Crystal	System	Method	Remark	Result
OH/NH-terminated β-Si3N4(0001) (6.0 OH/nm², 6.0 NH/nm²)	etch step (*N)2(*NH)Si(OH) + HF(g) + NH3(g) → (*N)2(*NH)SiF + H2O(g) + NH3(g) (HF replacing OH, with NH3 as the proton's relay), 1.50 nm² supercell	HSE06-D3(BJ)//r2SCAN+rVV10 with a ωB97M-V cluster correction	r2SCAN+rVV10 missed its lab check on barriers; a higher saddle may lie on the way; a lower path may exist; a proton is already shared or passed in the adsorbed state; the saddle covers only a later part of the step; the surface is metastable, as it has a lower form	activation barrier (from the adsorbed state) 1.46 eV
(101) surface of α-cristobalite SiO2 with 4.9 chlorine atoms per square nanometer	etch step (*O)2SiCl2 + HF(g) → (*O)SiCl2F + *OH (HF breaking the Si-O back bond; once the site has reacted with 1 HCl), 1.63 nm² supercell	HSE06-D3(BJ)//r2SCAN+rVV10	r2SCAN+rVV10 missed its lab check on barriers	activation barrier (from the adsorbed state) 1.39 eV; transition-state energy (relative to the separated reactants) 1.21 eV; reverse barrier 0.88 eV; overall barrier (largest rise from any state to a later one) 1.39 eV
Ge(111) terminated with one F per outermost Ge atom	etch step (*Ge)3GeF + MeOH(g) → (*Ge)3Ge(OCH3) + HF(g) (MeOH replacing F), surface unit cell of 1.25 nm²	ωB97M-V//r2SCAN+rVV10 with a CCSD(T) cluster correction	r2SCAN+rVV10 missed its lab check on barriers	activation barrier (from the adsorbed state) 0.56 eV; transition-state energy (relative to the separated reactants) -0.11 eV; reverse barrier (from the adsorbed products) 0.47 eV; overall barrier (largest rise from any state to a later one, desorption included) 0.56 eV
otherwise H-terminated Si(001)-(2×1)	reaction Si4H10(g) → Si2H5* + Si2H5* (dissociative adsorption) at neighbouring atoms of two dimers in one row (bare Si and bare Si), surface cell area 2.36 nm²	RPBE//r2SCAN+rVV10	r2SCAN+rVV10 missed its lab check on barriers; a barrierless path may exist	activation barrier (from the adsorbed state) 0.32 eV; transition-state energy (relative to the separated reactants) 0.59 eV; reverse barrier 2.17 eV; overall barrier (largest rise from any state to a later one) 0.59 eV